Ta4Sr5O15 [P-3m1, No. 164], conduction electrons by r2SCAN + SOC → thermopower at 900 K for a doping level of 1e+18 cm⁻³ -713 uV/K, thermopower at 900 K for a doping level of 1e+19 cm⁻³ -516 uV/K, thermopower at 900 K for a doping level of 1e+20 cm⁻³ -322 uV/K, thermopower at 900 K for a doping level of 1e+21 cm⁻³ -156 uV/K
Zr2ZnCaN4 [Cmcm, No. 63] by r2SCAN → Ca-projected mean phonon frequency 179 cm⁻¹, Zn-projected mean phonon frequency 221 cm⁻¹, Zr-projected mean phonon frequency 196 cm⁻¹, N-projected mean phonon frequency 467 cm⁻¹
WScN3 [P21/m, No. 11], holes in the valence band by HSE06 + SOC → thermopower at 600 K for a doping level of 1e+18 cm⁻³ 764 uV/K, thermopower at 600 K for a doping level of 1e+19 cm⁻³ 566 uV/K, thermopower at 600 K for a doping level of 1e+20 cm⁻³ 368 uV/K, thermopower at 600 K for a doping level of 1e+21 cm⁻³ 178 uV/K
Sr2AgF6 [Cmce], at 300 K by r2SCAN → size of cubic forces relative to harmonic forces in per cent for classical thermal motion 22, percentage of the inverse lifetime of heat-carrying phonons due to four-phonon collisions 14, coherence contribution to lattice thermal conductivity in percent 12
ordered Mg0.2Cd0.8O [I4/m, No. 87] by HSE06 + SOC → undoped electrical conductivity over relaxation time at 900 K 0.0043 ×10¹⁸ per Ω m s
CuMg2P2O8 [P-1, No. 2] by r2SCAN → vibrational contribution to the free energy at 50 K 91 meV per atom, vibrational contribution to the free energy at 100 K 90 meV per atom, vibrational contribution to the free energy at 200 K 84 meV per atom, vibrational contribution to the free energy at 298 K 72 meV per atom, vibrational contribution to the free energy at 600 K 3 meV per atom, vibrational contribution to the free energy at 1000 K -140 meV per atom
MgCaSrSi2O7 [P21, No. 4] by r2SCAN → elastic constant C44 60.4 GPa, elastic constant C55 40.9 GPa, elastic constant C66 32.9 GPa, elastic constant C15 4.2 GPa, elastic constant C25 2.0 GPa, elastic constant C35 -0.3 GPa
Mg2BaSb2 [I4/mmm, No. 139], T = 600 K by r2SCAN+rVV10 → median mean free path Λ of thermal energy carriers 2.8 nm, median group velocity of heat-carrying phonons 1.9 km s⁻¹, median relaxation time τ of the heat carriers 1.9 ps
CrGaTeO6 [P42nm, No. 102], T = 600 K by r2SCAN+U → lattice thermal conductivity along the a axis 11 W/mK, κph ∥ b 11 W/mK, κ_lat (c axis) 13 W/mK
HfBa2S4 [I4/mmm, No. 139], holes in the valence band by r2SCAN + SOC (remark: The undoped crystal's own electrons and holes change the coefficient by 10 μV/K or more up to 10¹⁸ per cm³ at 900 K, and the second set's often at heavier doping and lower temperature too. Those values hang on the gap, and on giving electrons and holes the same relaxation time. r2SCAN usually makes a gap too narrow. HSE06 gives these bands a gap of 1.62 eV) → thermopower at 900 K for a doping level of 1e+18 cm⁻³ 565 uV/K, thermopower at 900 K for a doping level of 1e+19 cm⁻³ 592 uV/K, thermopower at 900 K for a doping level of 1e+20 cm⁻³ 397 uV/K, thermopower at 900 K for a doping level of 1e+21 cm⁻³ 208 uV/K
Zr3O3N2 [Cm, No. 8], holes in the valence band by r2SCAN + SOC → thermopower at 300 K for a doping level of 1e+18 cm⁻³ 709 uV/K, thermopower at 300 K for a doping level of 1e+19 cm⁻³ 511 uV/K, thermopower at 300 K for a doping level of 1e+20 cm⁻³ 314 uV/K, thermopower at 300 K for a doping level of 1e+21 cm⁻³ 121 uV/K
phosphosiderite (FePO4·2H2O) by r2SCAN+U and HSE06 → static dielectric constant ε0 7.4